## AbbA BccB stacking of GaSe-type In2SSe (Se-In-In-S from the bottom) on GaSe-type In2SSe (S-In-In-Se from the bottom), sites lettered from the bottom, anions in capitals
optB86b-vdW results
remark: not checked against measurements; sensitive to the choice of valence shells
vdW gap d_vdW (atomic plane to atomic plane): 3.043 Å

## amorphous In-Ga-O with In:Ga = 2:1, In atom (neighbours O at 1.99, 2.03, 2.07 and 2.22 Å; nearest metal Ga at 3.00 Å; 2.51 Å from the defect) at an O vacancy (charge +2; the missing O was bonded to 3 In; nearest metals In at 2.2 Å, In at 2.3 Å, In at 2.5 Å, In at 3.4 Å and In at 3.4 Å)
DFT-r2SCAN results
remark: such values missed their lab check, which had only other elements; a learned potential made the glass
C_Q(¹¹⁵In): 473 MHz
electric field gradient asymmetry parameter: 0.35

## solid Ag(C8H23Si3)(C11H20N2) (C8H23Si3 has SMILES CC[Si-]([Si](C)(C)C)[Si](C)(C)C, C11H20N2 has SMILES CC(C)(C)n1[c-][n+](C(C)(C)C)cc1), molecular crystal, space group P-1, 2 formula units per primitive cell
rev-vdW-DF2 results
remark: this method missed its lab check on differences between like compounds
zero-point energy difference (gas − solid): -3.4 kJ mol⁻¹

## amorphous indium gallium zinc oxide with an atomic ratio of In:Ga:Zn = 3:2:1, O atom (bonded to 2 In and 2 Ga; 2.51 Å from the defect) at an O vacancy holding one H (charge -1; as H on metal; the missing O was bonded to 2 In and 1 Ga; nearest metals Ga at 1.9 Å, In at 2.3 Å, In at 2.3 Å, In at 3.3 Å and In at 3.5 Å)
HSE06 on r²SCAN geometries results
remark: such values missed their lab check; a learned potential made the glass; it may ionize in a larger cell; metals trap two of the electrons, and in HSE06 such forms are almost never as stable as charge +1
nuclear quadrupole coupling constant C_Q of ¹⁷O: -1.88 MHz

## diamond cubic Si in Fd-3m, Zn on Si's site next to interstitial Co, charge -1, spin 1, about C3v symmetry, nucleus: Si with 4 Si at 2.35 to 2.36 Å, 4.53 Å from the atom with the most spin, mean of 3 alike
PBEsol on HSE06 geometries results
remark: the isotropic part lacks core polarization
isotropic ²⁹Si hyperfine parameter A_iso: -3.83 MHz
anisotropic part b of the silicon-29 hyperfine interaction (where A∥ = a + 2b): -0.46 MHz

## HfO2(-111) (monoclinic, clean surface), band of the symmetric C-H stretch of CH3 bonded to Si (the lower in wavenumber of 2 such; one mode per cell) at the reacting site after the step SiMe3Cl → SiMe3* + Cl*, 1.3 nm² cell
rev-vdW-DF2 results
remark: such values missed their lab check in r2SCAN+rVV10; the product may have lower forms
harm. freq.: 2889 cm^-1

## B4 AlN with 4.17% P occupancy of the anion site, stress-free, Al48P2N46 cell, lowest unconstrained path found for polarization reversal in 48 formula units
HSE06 on r²SCAN+rVV10 geometries results
computed VBM–CBM gap (at the transition state): 4.42 eV

## boundary diffusion of Zn in hcp Ru along the (11-24)[1-100] symmetric tilt boundary
RPBE results
remark: the same calculation in r2SCAN missed its lab check
segregation energy referenced to the solute's lowest-energy site in bulk Ru (negative values favor segregation): -0.74 eV